First-principles data

- Sr2PdNi3As4 (P-4m2): GGA-PBEsol bulk modulus 106 GPa
- Cs2MoOBr5 (I4mm), N substituting for O, 1 in 4: SCAN0 (remark: doubtful) computed widest gap near the Fermi level 2.623 eV
- AlBNP (P3m1), Zn-for-B substitution, substitution level 1/9: HSE (remark: doubtful) net spin moment of the cell 0.000 μB, largest spin moment on one atom 0.000 μB
- Zn2CdS2Se (Cmc2_1): PET-MAD-S 1.6 (machine-learned potential) volume 22.3 Å³/atom
- PVS4 (C2/m), 2D form, 2 ML: r2SCAN+D3(BJ) (remark: doubtful) work function 5.70 eV
- C8N4H24BrCl (P2_1): r²SCAN density 1.433 g/cm³, mean distance to the nearest neighbour 1.135 Å, lattice constant a 5.922 Å, lattice constant b 12.46 Å, lattice constant c 9.301 Å, β of the conventional cell 100.0 °
- alpha-As2Te3 (C2/m), Cr-for-Te substitution (site 3 of 3), substitution level 1/18: LDA (remark: doubtful: the run may have ended in a false, metastable or unconverged electronic or spin state) net spin moment of the cell 0.001 μB, largest spin moment on one atom 0.000 μB
- Co2Ni(101) surface (I4_1/amd), t_film = 10.3 Å: r2SCAN+rVV10 work function 4.58 eV